Computed values

When the (10-11) surface of AlB2-type YB2 (space group P6/mmm) (6.8 Å film) is calculated with HSE12 (remark: doubtful), the WF is 3.39 eV.
When cobalt at the copper position (CoCu) in L12 AuCu3 (space group Pm-3m, No. 221) (1-in-24 replacement) is calculated with DFT-HSE06, the electronic density of states near the Fermi level (within about 0.4 eV) is 0.235 states/eV per atom, the near-EF spin polarization is -2.48 %, the net spin magnetisation per cell is 2 μB and the maximum spin magnetic moment on a single atom is 2.050 μB.
We ran SevenNet-0 (machine-learned potential) on cubic MoPdTiZr (space group F-43m, No. 216) and found that its average volume per atom is 17.3 Å³/atom.
We ran DFT-r2SCAN on Mn substituting for Pt in PtCoO2 (space group R-3m) (1 in 7) and found that its substitutional energy is -1.77 eV.
We ran r2SCAN+D3(BJ)-ATM on rhombohedral As2Cs5Cu(10-10) (space group R-3m, No. 166) (5.3 Å thick film) and found that its WF is 1.46 eV.
We ran DFT-HSE06 on bromine at the sulfur position (BrS) in cubic Np4O3S (space group Pm-3m, No. 221) (1-in-4 replacement) and found that its net spin magnetisation per cell is 67.38 μB and its maximum spin magnetic moment on a single atom is 3.406 μB.
When a sheet of LiO2Cl (space group P42/ncm) (3 layers) is calculated with HSE06+D3, the VBM depth below vacuum is 5.75 eV.
We ran HISS on trigonal Ni2RuSi4W2 (space group P3m1, No. 156) and found that its electronic density of states near the Fermi level (within about 0.2 eV) is 0.302 states/eV per atom.
When a sheet of LaTlI (space group P-3m1) (2 layers) is calculated with r2SCAN+rVV10+SOC, the electron affinity (EA) is 3.54 eV.
When trigonal CsMoO6Te(11-20) (space group P312, No. 149) (10.7 Å thick film) is calculated with DFT-r2SCAN, the electron affinity (EA) is 4.47 eV.
We ran PET-OMAD-S (machine-learned potential) on a neutral missing zirconium atom (VZr) in cubic HfNZr3 (space group Pm-3m, No. 221) (40-atom supercell, elemental reference states) and found that its E_f is 3.54 eV.
When TiCrN2 (space group P-3m1) is calculated with TM (remark: not the ground state), the electronic density of states near the Fermi level (within about 0.4 eV) is 0.440 states/eV per atom, the near-EF spin polarization is 25.58 % and the maximum spin magnetic moment on a single atom is 2.725 μB.